First-principles data

Compound; Symmetry; System; Theory; Result
Nb5MoSn2; P-4m2; -; PBEsol; density of states within about 0.2 eV of the Fermi level 1.124 states/eV per atom
SrPt2O6; P-31m; -; r2SCAN; "density of states within about 0.2 eV of the Fermi level 0.999 states/eV per atom; shear modulus (Hill average) 36.58 GPa; Young's modulus (Hill average) 97.86 GPa; elastic constant C11 204.3 GPa; elastic constant C12 124.6 GPa; elastic constant C13 64.22 GPa"
Au2Al2C3; R3m; -; WC; density of states within about 0.2 eV of the Fermi level 0.453 states/eV per atom
Zr2MoSiC4; P3m1; -; PBEsol; density of states within about 0.2 eV of the Fermi level 0.392 states/eV per atom
TaAl5; R32; -; PBEsol; density of states within about 0.2 eV of the Fermi level 0.215 states/eV per atom
Mg3Y2CuAu; Amm2; -; r²SCAN+SOC; density of states within about 0.2 eV of the Fermi level 0.567 states/eV per atom
C40 vanadium disilicide; -; +1% uniaxial strain along [0001]; MVS; density of states within about 0.2 eV of the Fermi level 0.515 states/eV per atom
TaPt2Pd; Pmmn; +1.6% biaxial strain in the (001) plane, other dimensions held; r2SCAN; "density of states within about 0.2 eV of the Fermi level 0.427 states/eV per atom; energy relative to the unstrained cell 14.43 meV/atom; mean in-plane stress, positive in tension 8.871 GPa"